Computed values

- Ti9ZnAl2 [P4/mmm]: DFT (r2SCAN) magnetic moment 0.00 μB/atom